First-principles data

DFT-r2SCAN gives Sc4PSe3 (Cmmm) a volumetric mass density of 4.64 g/cm3, an energy relative to the most stable decomposition products of 7 meV/atom, an atomization energy per atom of 5.23 eV atom⁻¹ and a density of states at the Fermi level of 0.47 per eV per atom.
optB86b-vdW gives HgSb4Te7 (P-3m1, No. 164) a volumetric mass density of 6.90 g/cm3 and an energy relative to the most stable decomposition products of 8 meV/atom.
DFT-r2SCAN predicts that HfN2Zr3 (P-3m1, No. 164) (non-spin-polarized) has a volumetric mass density of 8.22 g/cm3, an atomization energy per atom of 6.85 eV atom⁻¹ and a density of states at the Fermi level of 0.886 per eV per atom.
DFT-r2SCAN predicts that Cs12F28Ir3Mn (Immm, No. 71) has a volumetric mass density of 5.11 g/cm3, an energy relative to the most stable decomposition products of 1 meV/atom and an atomization energy per atom of 3.94 eV atom⁻¹.
DFT-r2SCAN predicts that AuEuIn2 (Cmcm, No. 63) has a volumetric mass density of 9.81 g/cm3, an energy relative to the most stable decomposition products of 0 meV/atom, an atomization energy per atom of 3.25 eV atom⁻¹ and a density of states at the Fermi level of 0.47 per eV per atom.
DFT-r2SCAN predicts that DyPtIn (Pnma) has a volumetric mass density of 12.09 g/cm3, an energy relative to the most stable decomposition products of 26 meV/atom and a density of states at the Fermi level of 0.46 per eV per atom.
DFT-r2SCAN predicts that HgMgS4Zn2 (I-42m, No. 121) has a volumetric mass density of 4.62 g/cm3, an energy relative to the most stable decomposition products of 30 meV/atom and an atomization energy per atom of 3.04 eV atom⁻¹.
DFT-r2SCAN predicts that Ta7Nb8AuC16 (P-1) (no spin) has a volumetric mass density of 10.99 g/cm3, an atomization energy per atom of 7.71 eV atom⁻¹ and a density of states at the Fermi level of 0.346 per eV per atom.